Calculated properties

Q: What does PBE give for Ga2AlAs3 in P3m1 (P3m1 order with 17% unlike pairs)?
A: The formation energy from the elements is -0.38 eV per atom.

Q: What does PBEsol give for Ba2Cu2CS in P-6m2?
A: The formation energy from the elements is -0.18 eV per atom.

Q: What does SevenNet-0 (machine-learned potential) give for Ba2BiNbO6 in Pmm2?
A: The formation energy from the elements is -2.40 eV per atom.

Task: estimate the PBE+U result for Lu2CoO4 in Pnma.
Answer: formation energy from the elements -3.25 eV per atom

Q: What does PBEsol give for ordered Sn0.5Ge0.5O2 in Cmmm?
A: The formation energy from the elements is -1.73 eV per atom.

Q: What does PBE give for NaLaTi2O6 in I-42m?
A: The formation energy from the elements is -3.01 eV per atom.

Task: estimate the PBE result for MnRuGe2Si2 in Cmce.
Answer: formation energy from the elements -0.18 eV per atom

Task: estimate the PBE+D3(BJ) result for CdHg4STe4 in Imm2 (remark: doubtful: it includes the strain energy of another functional's geometry).
Answer: formation energy from the elements -0.16 eV per atom

Q: What does LDA give for CuIn in P4/mmm (remark: doubtful: it includes the strain energy of another functional's geometry)?
A: The formation energy from the elements is 0.17 eV per atom.

Task: estimate the SCAN result for Ta2Nb2CN3 in P3m1 (remark: doubtful: it includes the strain energy of another functional's geometry).
Answer: formation energy from the elements -1.10 eV per atom

Task: estimate the PBE result for BaSrTi2O6 in P4mm.
Answer: formation energy from the elements -3.13 eV per atom

Task: estimate the r2SCAN result for ordered Mg0.4Zn0.6O in Cm.
Answer: formation energy from the elements -2.16 eV per atom

Task: estimate the PBE+D3 result for Mg2CdZn2S5 in R3m (remark: doubtful: it includes the strain energy of another functional's geometry).
Answer: formation energy from the elements -1.07 eV per atom

Task: estimate the PBEsol result for BaSrW2O6 in Fm-3m.
Answer: formation energy from the elements -2.47 eV per atom

Q: What does PBE+D4 give for a sheet of Bi2S3?
A: The formation energy from the elements is -0.43 eV per atom.

Q: What does WC give for an atomically thin sheet of BiSbI6?
A: The formation energy from the elements is -0.70 eV per atom.